Computed values

* GaAl7N8 (space group Cm), Sn on Ga's site, an ordered alloy: HSE06 hybrid DFT (remark: the host's gap may be too narrow; this method missed its lab check) (+/-) level relative to the valence band maximum 4.49 eV, (+/-) level's depth below the conduction band minimum 0.74 eV
* an antiparallel bilayer of PtS2 midway between AbC AcB and AbC BaC stacking, at -2% biaxial strain, sites lettered from the bottom, anions in capitals: r2SCAN+rVV10 (remark: not checked against measurements) energy referenced to the AbC AcB stacking order 19.35 meV per unit cell, van der Waals gap (distance between facing atomic planes) 3.120 Å
* amorphous multicomponent oxide with In, Ga and Zn cations in a mole ratio of 5:1:6, In atom (neighbours O at 2.06, 2.10, 2.20 and 2.28 Å; H at 1.80 Å; nearest metal Zn at 2.97 Å; 1.8 Å from the defect) at an O vacancy holding one H (charge +1; as H on metal; the missing O was bonded to 2 In and 2 Zn; nearest metals Zn at 2.0 Å, In at 2.3 Å, Zn at 2.4 Å, In at 2.5 Å and Zn at 2.9 Å): r2SCAN ΔSCF (remark: not checked against measurements; a learned potential made the glass; without the cell's charged background, about 0.2 eV higher per unit of positive charge) In 3d chemical shift in binding energy, referenced to the average of all In sites in the defect-free film 0.11 eV
* nickel disilicide (space group Fm$\bar{3}$m), free-standing (111) slab, 1.24 nm thick,, conduction along [1$\bar{2}$1] at 300 K, slab of 12 atomic layers cleaved to leave Si 0.78 Å above the underlying Ni plane on each face, ordered array of 8 Cl adatoms per nm² on the upper face: r2SCAN meta-GGA (remark: not checked against measurements) width-normalized ballistic conductance at ΔE$_F$ = -0.2 eV 7.84 G₀/nm, width-normalized ballistic conductance at ΔE$_F$ = -0.1 eV 7.58 G₀/nm, width-normalized ballistic conductance at ΔE$_F$ = +0.1 eV 7.47 G₀/nm, width-normalized ballistic conductance at ΔE$_F$ = +0.2 eV 8.45 G₀/nm
* non-crystalline SiO$_2$ with 4.1 surface OH groups per square nanometer, reaction [C2H3O2]* + HfCp(OMe)3 → OMe* + [C2H3O2]Hf(C5H5)(OMe)2 (HfCp(OMe)3 = (cyclopentadienyl)trimethoxohafnium) at a full inhibitor layer of acetic acid (bound by AcOH + OH* → C2H3O2* + H2O; 3.4 per nm²), A = 1.45 nm², P = 10 Pa: transition-state theory on optB88-vdW//r2SCAN+rVV10 (remark: not checked against measurements; one patch of a glass that a learned potential made; the slab has a lower form; with estimated vibrations) log10 of the rate constant from the adsorbed state in s⁻¹ at 250 °C 5.8
* the gas-phase dissociation SiH2Cl → SiH2 + Cl: B2GP-PLYP-D3(BJ)//ωB97X-D3(BJ) (remark: not checked against measurements) D_0 3.72 eV
* CH$_3$CHCH on N/Ti-terminated TiN(100): rev-vdW-DF2 minimum adsorbate–surface C–Ti distance 2.16 Å, longest C–H bond in the adsorbed species 1.11 Å, longest C–C bond in the adsorbed species 1.51 Å
* alpha-alumina, Rh substituting for Al (RhAl), net magnetization 1 μB (q = +1), 0 μB (q = 0): HSE06 hybrid DFT (+/0) level relative to the valence band maximum 1.60 eV, (+/0) level's depth below the conduction band minimum 6.51 eV
* N dangling bond (backed by two Si) with added H near the interface of SiO2 on Si3N4, d$_{int}$ = 6.0 Å (in a-Si$_3$N$_4$, from interface #2): HSE06 hybrid DFT (remark: one site in one model; a lower structure may be missing; not checked against measurements) binding energy E$_b$ referenced to an isolated H atom, positive for a bound state, with the defect charge unchanged at 0 4.94 eV, hydrogen binding energy (positive when bound, relative to the free atom) for E$_F$ at the top of the valence band of amorphous Si$_3$N$_4$ 4.77 eV, detachment energy of hydrogen as a free atom when the Fermi level lies at midgap of amorphous Si$_3$N$_4$ 4.08 eV, hydrogen binding energy (positive when bound, relative to the free atom) for E$_F$ at the bottom of the conduction band of amorphous Si$_3$N$_4$ 1.86 eV
* gas-phase dissociative ionization e⁻ + TiCl3(NEtMe) → TiCl2(NEtMe)⁺ (rearranged) + Cl + 2 e⁻: ωB97M-V//ωB97X-D3(BJ) (remark: not checked against measurements) thermodynamic threshold energy at 0 K 11.49 eV
* polar orthorhombic (Pca21) HfO2 with Ce on 6.25% of the cation sites, (001) film at -1% biaxial strain, one quasi-random Hf30Ce2O64 cell, single domain, axis 1 the long one and 3 along the polarization as counted from fluorite: DFT (PBEsol) (remark: not checked against measurements) elastic stiffness C$_{11}$ 413 GPa, elastic stiffness C$_{22}$ 397 GPa, elastic stiffness C$_{33}$ 398 GPa, elastic stiffness C$_{23}$ 143 GPa, elastic stiffness C$_{13}$ 134 GPa, elastic stiffness C$_{12}$ 176 GPa
* dimer-reconstructed Si(100)-(2×1) surface with each dimer atom capped by one F, etch step (*Ge)(*Si)(*SiF)SiF + HF(g) → (*Ge)(*Si)SiF2 + *SiHF (HF breaking the Si-Si dimer bond; Ge in place of one of the site's Si neighbours), lateral cell area of 1.18 nm²: r2SCAN+rVV10 (remark: this method missed its lab check on barriers) E(TS) − E(adsorbed state) 1.56 eV, ΔE$_{TS}$ (relative to the separated reactants) 1.14 eV, reverse reaction barrier 2.84 eV
* cleavage of the SbH$_2$–SH bond in gas-phase SbH$_2$(SH): PBE0-D3(BJ)//ωB97X-D3(BJ) (remark: not checked against measurements) D_0 2.52 eV
* amorphous multicomponent oxide with In, Ga and Zn cations in a mole ratio of 4:2:3, O atom (bonded to 2 In and 2 Zn; 3.50 Å from the defect) at interstitial H (charge -1; as H on metal; nearest metals Zn at 1.7 Å, Zn at 1.8 Å, In at 2.4 Å, In at 3.2 Å and Ga at 3.2 Å): r2SCAN meta-GGA (remark: not checked against measurements; a learned potential made the glass; usually not the lowest form at this charge; includes a lasting rearrangement of the glass; without the cell's charged background, about 0.2 eV higher per unit of positive charge; with the core hole its sign may differ) O 1s BE shift (initial state only) vs. mean O BE of the defect-free film -0.06 eV, change in the atom's initial-state O 1s binding energy on introducing the defect 0.04 eV
* Pca21-phase HfO$_2$ with tin on 3.12% of its cation sites and charge-uncompensated vacancies on 1.56% of its O sites, zero external stress, random alloy modelled by one Hf$_{31}$SnO$_{63}$ SQS: r2SCAN+rVV10 average Z*$_{Born}$(Sn) 3.45 e, average Z*$_{Born}$(Hf) 5.21 e, average Z*$_{Born}$(O) -2.62 e
* Al3Zr (space group I4/mmm), Co on Al's site, the 4e Al site, D023 structure: RPBE (remark: not checked against measurements) ΔE$_f$ relative to the most stable Co site (Al-rich limit set by E$_f$ = 0 for a native defect) 1.30 eV, ΔE$_f$ relative to the most stable Co site (Zr-rich limit set by E$_f$ = 0 for a native defect) 0.37 eV, ΔE$_f$ relative to the most stable Co site (midpoint chemical potentials) 0.37 eV
* adsorbate-free (111) surface of CoSi$_2$ with Si/Co/Si as its top three atomic layers, surface Si atom (bonded to H, 3 Co and 2 Si; level with the adsorbate-free surface's top heavy atom) beside reacted H2 (split into 2 × H (on Co and Si)), adsorbate coverage of 0.91 per nm²: r2SCAN+rVV10 (remark: other products may be lower) bond length d(Si-H) 1.68 Å, distance from Si to its nearest bonded Co neighbour 2.21 Å, longest Si–Co bond length 2.31 Å, lower end of the Si–Si bond-length range 2.58 Å, maximum bond distance r$_{max}$(Si–Si) 2.62 Å
* N dopant at the O site of amorphous In-Zn-O with cation ratio In:Zn = 1:5, 4-fold O site, pre-defect Zn–O distances 1.93/1.99/2.04/2.07 Å: HSE06 hybrid DFT (remark: a learned potential made the glass; not checked against measurements, and a related check on crystals missed; one site in one model) (+/-) level relative to the valence band maximum 1.70 eV
* amorphous multicomponent oxide with In, Ga and Zn cations in a mole ratio of 4:1:1, O atom (bonded to 4 In at 2.10 to 2.27 Å), no defects, quench #2: HSE06 on r2SCAN geometries (remark: such values missed their lab check; a learned potential made the glass) ¹⁷O quadrupolar coupling constant C_Q 2.58 MHz
* Si-terminated MnP-type RhSi(011) with one Si atom replaced by C at a depth of 4.2 Å, unit cell with b < a < c: r2SCAN+rVV10 on rescaled rev-vdW-DF2 geometries (remark: the same calculation in rev-vdW-DF2 missed its lab check on pure metals) substitution energy of C for Si (C referenced to gas-phase CH$_4$ minus 2 H$_2$, Si to solid Si) 5.28 eV
* amorphous gallium zinc oxide with an atomic Ga:Zn ratio of 1:1, Ga atom (neighbours O at 1.84, 1.92, 1.98 and 2.12 Å; nearest metal Zn at 2.67 Å; 1.59 Å from the defect) at an O vacancy (charge +1; the missing O was bonded to 1 Ga and 2 Zn; nearest metals Ga at 1.6 Å, Zn at 1.6 Å, Zn at 2.5 Å, Ga at 3.3 Å and Ga at 3.3 Å): LAK on r2SCAN geometries (remark: a learned potential made the glass; this form is never the stable one in HSE06) N$_s$↑ − N$_s$↓ in the atom's PAW sphere 0.066 electrons, p-projected spin density integrated over the atomic PAW sphere 0.064 electrons, d spin density integrated over the atom's PAW sphere 0.012 electrons
* reaction IrO(EtCp)* → IrO* + (EtCp)* on Ir(111): optB88-vdW//rev-vdW-DF2 (remark: the same calculation in rev-vdW-DF2 missed its lab check; a much lower path may exist; DFT didn't follow the whole path) energy barrier for the surface reaction from the adsorbed initial state 1.08 eV
* H_i near the a-Al$_2$O$_3$/a-SiO$_2$ interface, depth of 3.6 Å in amorphous SiO$_2$ from interface 2, 1 O neighbor(s) in charge state +1, 1 Si neighbor(s) in charge state -1: HSE06 hybrid DFT (remark: one site in one model) integrated spin density in charge state +1 0.00 μ_B, closest-neighbor bond length of the H atom, to O, charge state +1 0.968 Å, IAO partial charge on H (charge state +1) 0.46 e
* the gas-phase dissociative ionization e⁻ + C2F5CN → CF2CN⁺ + CF3 + 2 e⁻, parent molecule: pentafluoropropionitrile: ωB97M-V//ωB97X-D3(BJ) thermodynamic threshold energy at 0 K 13.18 eV
* V_O–N complex near the a-SiO$_2$/a-InGaZnO$_4$ interface, d$_{int}$ = 3.3 Å (in a-InGaZnO$_4$, from interface #1): HSE06 hybrid DFT (remark: one site in one model; a metastable level; the glass itself may hold the carrier; includes a wider rearrangement of the stack; an unsure charge correction; its depth differs with its charge; this method missed its lab check) (+3/+2) charge transition level above the VBM of amorphous InGaZnO$_4$ 2.58 eV
* short-circuited Pd/KNbO$_3$/Pd heterostructure (tetragonal P4mm film, all layers (001)-oriented), 16 cation planes thick, ending in NbO2 below and KO above, fcc Pd strained to fit the film, abrupt single-domain model, polarized toward the top interface: RPBE on r2SCAN+rVV10 geometries (remark: not checked against measurements; carriers spilled into the film in r2SCAN+rVV10, so barriers and fields reflect a pinned band edge, not the interface) through-thickness electric field in the film (positive along P, negative against it) 1.6 MV/cm
* the reaction CHCHCHCCCHO* + O* → CCHCHCCCHO* + OH* on Rh(211): optB88-vdW//rev-vdW-DF2 (remark: not checked against measurements) energy change of the surface reaction, each species adsorbed on its own -0.46 eV
* a-Si:H (10% H, H$_{12}$Si$_{108}$ cell), reaction Si-H + H2 → Si-H + H2 of one molecule with one Si-H bond, at one 1.5 Å bond picked for a low transition state, with the attacked Si bonded to 1 H and 3 Si, and the leaving H to 1 Si: transition-state theory on r2SCAN+rVV10 (remark: not checked against measurements; a learned potential made the glass; other bonds change too; may be several orders of magnitude too high; the highest of 2 saddles; a higher saddle may lie on the way; no tunnelling or back reaction) intrinsic rate constant at 25 °C with the molecule in place at the bond (log10 of the value in s⁻¹) 1.8
* non-crystalline TiO$_2$ with 4.1 surface OH groups per square nanometer, reaction O-H* + MoO2Cl2 → O-MoO2Cl* + HCl at a full inhibitor layer of butylphosphonic acid (bound by BuPO3H2 + OH* → PC4H10O3* + H2O; 3.4 per nm²), lateral cell area: 1.46 nm²: ωB97M-V//r2SCAN+rVV10 (remark: not checked against measurements; a higher saddle may lie on the way; an unconfirmed saddle; one patch of a glass that a learned potential made) saddle-point energy relative to the isolated reactants 2.17 eV, surface reaction barrier starting from the adsorbed state 2.96 eV, increase in TS energy caused by the inhibitor, relative to the uninhibited surface, each at its best site 2.95 eV
* layered hexagonal ZnO doped with 16.7 cat% Mg, held flat, +2% biaxial strain relative to the wurtzite phase's (0001) plane, one Zn$_{40}$Mg$_8$O$_{48}$ SQS cell: r2SCAN meta-GGA (remark: the same calculation in HSE06 missed its lab check) calculated band gap (counting any defect levels) 1.95 eV
* vanadium (space group Im$\bar{3}$m), 1/2⟨111⟩ dislocation of screw character, b = 1/2⟨111⟩, line direction ⟨111⟩, dislocation dipole array with core separation 22 Å: DFT (PBEsol) (remark: not checked against measurements) dislocation core energy per unit length (core radius r$_c$ = b) 0.130 eV/Å, line energy of the dislocation, sum of core energy and elastic strain energy 0.365 eV/Å, pre-logarithmic factor of the dislocation elastic energy 0.147 eV/Å, ΔV/L of the dislocation 0.6 Å³/Å
* layered hexagonal (held flat) AlN with In on 8.33% of the cation sites, stress-free, one quasi-random Al44In4N48 cell: r2SCAN meta-GGA (remark: not checked against measurements) unit-cell dimension a 3.326 Å, cell parameter c 4.240 Å